DFT results

* ditungsten nitride (W₂N) (I4₁/amd, #141), isolated [100] nanowire with a diameter of 0.57 nm, made, W₆N₃ per period, 9 atoms in total: PBEsol on rescaled r2SCAN geometries (remark: partly reconstructed from the ideal cut) DOS at EF 0.427 states/(eV atom)
* tantalum mononitride (TaN) (Fm3̄m, #225), isolated [100] nanowire with a diameter of 0.43 nm, made, Ta₃N₃ per period, 6 atoms in total: PBEsol + non-self-consistent spin-orbit coupling on rescaled r2SCAN geometries DOS at EF 0.865 states/(eV atom)
* Al3Zr (I4/mmm), free-standing 0.96 nm diameter [110] nanowire, D023 structure, 24 atoms per repeat, as Al18Zr6: RPBE on rescaled r2SCAN geometries (remark: functionals differ widely on its moments) DOS at EF 0.888 states/(eV atom)
* gold (Au) (Fm3̄m, #225), freestanding 1.19-nm-thick (111)-oriented thin film, slab of 5 atomic layers, ordered H adlayer (6.8 atoms/nm²) on the top surface: RPBE on rescaled r2SCAN geometries N(EF) per atom of the conductor 0.304 states/(eV atom)
* Ta2N (P-3m1), free-standing 1.87 nm thick (01-11) film, 24 atomic layers, both faces Ta-terminated and cut 0.18 Å above the next N layer: RPBE on rescaled r2SCAN geometries DOS at EF 0.609 states/(eV atom)
* iridium (Ir) (Fm3̄m, #225), W randomly substituted for Ir, concentration of 12.0 per 100 host sites: r2SCAN on PBEsol geometries DOS at EF 0.77 states/(eV atom)
* cobalt (Co) (P6₃/mmc, #194), isolated [101̄0] nanowire with a diameter of 1.19 nm, made, 46 atoms/cell: PBEsol (remark: a lower magnetic state may have been missed) DOS at EF 0.840 states/(eV atom)
* dimolybdenum nitride (Mo₂N) (I4₁/amd, #141), isolated [100] nanowire with a diameter of 0.93 nm, made, Mo₁₆N₈ per period, 24 atoms in total: r²SCAN DOS at EF 0.539 states/(eV atom)
* palladium silicide (Pd₂Si) (P6̄2m, #189), isolated [21̄1̄0] nanowire with a diameter of 0.87 nm, made, Pd₁₈Si₉ per period, 27 atoms in total: r²SCAN (remark: partly reconstructed from the ideal cut) DOS at EF 0.267 states/(eV atom)
* ruthenium aluminide (RuAl) (Pm3̄m, #221), Ta randomly substituted for Al, defect-to-lattice-site ratio 6.1:100, corresponding to 12% of the aluminum positions: LDA on PBEsol geometries DOS at EF 0.73 states/(eV atom)
* lanthanum disilicide (LaSi₂) (I4₁/amd, #141), randomly located lanthanum vacancy defects (V_La), defect-to-lattice-site ratio 6.2:100, corresponding to 19% of the lanthanum positions: LDA on PBEsol geometries (remark: from only two cells) DOS at EF 0.44 states/(eV atom)
* Cu2Al3 (P-3m1), antisite disorder, long-range order parameter 0.75, where 1 is ordered and 0 random: PBEsol (remark: a cell changed shape, which a film might not allow) DOS at EF 0.30 states/(eV atom), energy per atom relative to the perfect crystal 0.069 eV atom⁻¹